orthorhombic CHfN2Ti2 in No. 44, neutral vacancy on the N sublattice (site 2 of 2), 30-atom cell, from the pure elements
functional: PBEsol
defect formation energy: 2.91 eV